Relaxed structures from a DFT study of S on O's site next to interstitial H in HfO2 (P21/c)

They can include metastable forms and reference structures, such as a clean host or a free molecule. Learned potentials proposed many of the starting structures, and made any amorphous part.

A periodic cell (HHf48O95S, charge +3), relaxed in r2SCAN:
145
Lattice="-4.2421 10.3633 -5.2226 4.2421 10.3633 5.2226 11.0983 -5.1817 -5.2226" pbc="T T T"
Hf 7.608 7.494 -8.912
O 6.127 6.384 -7.95
O 6.662 3.904 -7.736
O 6.578 9.019 -7.697
O 8.499 1.724 -7.023
O 3.339 6.885 -7.04
O 8.46 6.925 -7.047
Hf 5.09 2.798 -6.744
Hf 0.008 7.988 -6.736
Hf 5.017 7.961 -6.728
Hf 7.326 0.215 -6.312
Hf 2.186 5.379 -6.301
Hf 7.281 5.391 -6.324
Hf 7.223 10.467 -6.273
Hf 2.178 10.58 -6.309
O 9.091 -0.833 -6.027
O 3.909 4.295 -6.014
O 9.012 4.336 -6.049
O 9.001 9.43 -6.035
O -1.175 9.523 -6.043
O 3.905 9.499 -6.023
O 10.861 11.723 -5.363
O 10.832 -3.843 -5.322
O 5.763 1.336 -5.33
O 11.005 1.372 -5.316
O 0.626 6.509 -5.326
O 5.72 6.527 -5.334
O 10.839 6.537 -5.328
O 0.594 11.708 -5.314
O 5.712 11.672 -5.312
O 6.236 3.854 -5.118
O 1.123 9.017 -5.102
O 6.219 9.039 -5.097
O 8.083 11.285 -4.522
O 8.08 0.884 -4.407
O 2.93 6.047 -4.394
O 8.021 6.075 -4.425
O -2.186 11.228 -4.395
O 2.914 11.182 -4.39
Hf 9.776 10.156 -4.152
Hf 9.763 -0.214 -4.105
Hf 4.661 4.981 -4.138
Hf 9.699 5.022 -4.138
Hf -0.443 10.116 -4.133
Hf 4.639 10.139 -4.104
H -1.133 12.76 -4.096
Hf 9.741 15.278 -4.145
Hf 6.88 2.389 -3.705
Hf 11.838 2.601 -3.72
Hf 1.756 7.548 -3.688
Hf 6.864 7.583 -3.687
Hf 11.984 7.563 -3.696
Hf 1.814 12.693 -3.683
Hf 6.867 12.723 -3.7
Hf 11.982 12.734 -3.698
O -1.442 13.549 -3.614
O 8.582 -1.732 -3.443
O 3.457 3.509 -3.368
O 8.615 3.455 -3.423
O -1.627 8.622 -3.43
O 3.481 8.607 -3.404
O 8.586 8.685 -3.411
O 3.509 13.792 -3.436
O 8.58 13.812 -3.409
O 5.285 1.293 -2.71
O 10.403 1.292 -2.67
O 0.18 6.422 -2.73
O 10.411 6.438 -2.719
O 5.31 6.454 -2.72
O 0.195 11.601 -2.709
O 5.298 11.614 -2.711
O 10.424 11.608 -2.731
O 5.285 16.801 -2.723
O 5.815 -1.238 -2.503
O 0.673 3.925 -2.508
O 5.806 3.948 -2.519
O 10.905 3.929 -2.49
O 0.682 9.095 -2.495
O 5.79 9.11 -2.493
O 10.929 9.106 -2.504
O 0.7 14.285 -2.503
O 5.803 14.283 -2.496
O 12.903 1.541 -1.97
O 7.588 1.741 -1.777
O 2.494 1.79 -1.76
O 7.636 6.929 -1.811
O 12.727 6.898 -1.793
O 2.504 12.101 -1.782
O 7.631 12.05 -1.826
O 2.516 17.311 -1.776
O 2.469 6.903 -1.704
Hf -0.913 2.79 -1.533
Hf 4.237 2.835 -1.539
Hf 9.307 2.784 -1.492
Hf -0.908 8.004 -1.541
Hf 4.216 7.984 -1.519
Hf 9.354 8.018 -1.522
Hf -0.878 13.124 -1.478
Hf 4.245 13.163 -1.518
Hf 1.277 5.337 -1.183
Hf 1.361 0.247 -1.081
Hf 6.504 5.414 -1.138
Hf 11.538 5.408 -1.07
Hf 1.336 10.585 -1.096
Hf 6.446 10.572 -1.081
Hf 1.362 15.776 -1.078
O 13.24 4.215 -0.836
O 8.197 4.353 -0.832
O 3.053 9.516 -0.827
O 8.163 9.494 -0.788
O 3.065 14.69 -0.829
O 3.052 4.433 -0.673
O 4.898 6.5 -0.116
O 9.979 6.524 -0.109
O 4.866 11.683 -0.102
O 5.466 3.793 0.07
O 10.472 3.831 0.112
O 5.355 9.017 0.111
O 10.492 9.039 0.103
O 0.191 9.105 0.086
O 0.244 14.222 0.102
O 5.359 14.193 0.117
O 0.263 19.41 0.094
O 0.306 3.875 0.153
O 7.161 6.017 0.821
O 12.293 6.032 0.792
O 2.043 11.204 0.823
O 7.193 11.245 0.822
O 2.055 16.394 0.818
Hf 4.129 4.972 1.068
Hf 8.91 4.962 1.099
Hf 3.785 10.161 1.068
Hf 8.926 10.168 1.087
Hf 3.777 15.325 1.068
Hf 6.082 7.595 1.515
Hf 11.102 7.552 1.51
Hf 6.012 12.732 1.521
O 2.608 8.568 1.744
O 7.767 8.649 1.803
O 2.619 13.8 1.795
S 1.884 5.614 1.973
O 4.523 6.466 2.484
O 4.442 11.626 2.505
O 4.936 9.137 2.711
Hf 3.479 8.044 3.687
